First-principles data

## Se2S (space group P21/c), temperature: 900, bands: hse06, carriers: electrons, doping: 19
AMSET without the carriers' screening of phonons (r²SCAN's bands fitted to HSE06's, with spin-orbit coupling) results
polar optical phonon scattering rate of electrons in the pure crystal at 900 K: 50.3 per ps

## ZnSb2 (space group P4_12_12), temperature: 900, bands: hse06, carriers: electrons, doping: 19
AMSET without the carriers' screening of phonons (r²SCAN's bands fitted to HSE06's, with spin-orbit coupling) results
polar optical phonon scattering rate of electrons in the pure crystal at 900 K: 20.4 per ps
AMSET thermopower at n = 10¹⁹ cm⁻³ and T = 900 K: -513 uV/K